DFT results

CuAl2 in I4/mcm, interstitial F next to a vacancy of Al
functional: r2SCAN
remark: not checked against measurements
formation energy above that of the most favorable F site, at the Cu-rich extreme where the formation energy of a native defect falls to zero: 0.38 eV
formation energy above that of the most favorable F site, at the Al-rich extreme where the formation energy of a native defect falls to zero: 0.82 eV
defect formation energy relative to the lowest-energy F site, with chemical potentials halfway between their extremes: 0.60 eV